First-principles data

Ba2CoZnN2 (space group Pmmm)
functional: PET-OMat-S (machine-learned potential)
polycrystalline shear modulus in the Voigt-Reuss-Hill approximation: 33.40 GPa
Young's modulus (Voigt–Reuss–Hill average): 86.54 GPa
maximum zone-centre vibrational frequency of the computational cell: 698.9 cm-1
ν_VRH: 0.296
polycrystalline longitudinal elastic wave velocity vl: 4.450 km/s
transverse sound velocity vt of the polycrystalline aggregate: 2.397 km/s

In6PAs5 (space group C222)
functional: PET-MAD-S 1.6 (machine-learned potential)
polycrystalline shear modulus in the Voigt-Reuss-Hill approximation: 24.65 GPa
Young's modulus (Voigt–Reuss–Hill average): 64.59 GPa
ν_VRH: 0.310
empirically predicted hardness HV: 3.722 GPa
polycrystalline longitudinal elastic wave velocity vl: 4.067 km/s
transverse sound velocity vt of the polycrystalline aggregate: 2.132 km/s

Pt7Al (space group Fm-3m)
functional: PET-OMAD-S (machine-learned potential)
polycrystalline shear modulus in the Voigt-Reuss-Hill approximation: 68.38 GPa
Young's modulus (Voigt–Reuss–Hill average): 188.0 GPa
C11: 309.4 GPa
C12: 219.3 GPa
C44: 90.43 GPa
ν_VRH: 0.374

CdAlAsTe (space group R3m), at the lattice parameters of CdAlSbTe
functional: DFT-r2SCAN
polycrystalline shear modulus in the Voigt-Reuss-Hill approximation: 22.72 GPa
Young's modulus (Voigt–Reuss–Hill average): 54.09 GPa
C11: 56.88 GPa
C12: 11.64 GPa
C13: 12.27 GPa

LaCoNiGa5 (space group C2/c)
functional: SevenNet-0 (machine-learned potential)
polycrystalline shear modulus in the Voigt-Reuss-Hill approximation: 21.56 GPa
Young's modulus (Voigt–Reuss–Hill average): 59.84 GPa
maximum zone-centre vibrational frequency of the computational cell: 299.0 cm-1
total energy with respect to the Imm2-ordered phase: 1.620 meV/atom
ν_VRH: 0.388
polycrystalline longitudinal elastic wave velocity vl: 4.009 km/s

CuSn5Sb4 (space group I4/mmm)
functional: PET-OMat-S (machine-learned potential)
polycrystalline shear modulus in the Voigt-Reuss-Hill approximation: 16.35 GPa
Young's modulus (Voigt–Reuss–Hill average): 44.42 GPa
C11: 68.52 GPa
C12: 40.76 GPa
C13: 35.98 GPa
C33: 116.9 GPa

PdAuSn6 (space group R-3)
functional: SevenNet-0 (machine-learned potential)
polycrystalline shear modulus in the Voigt-Reuss-Hill approximation: 8.54 GPa
Young's modulus (Voigt–Reuss–Hill average): 24.36 GPa
C11: 70.92 GPa
C12: 56.18 GPa
C13: 48.15 GPa
C33: 60.66 GPa

Cd3Hg3Se5Te (space group P3m1)
functional: DFT-PBEsol
polycrystalline shear modulus in the Voigt-Reuss-Hill approximation: 14.29 GPa
Young's modulus (Voigt–Reuss–Hill average): 39.12 GPa
C11: 73.82 GPa
C12: 40.60 GPa
C13: 35.18 GPa
C33: 77.86 GPa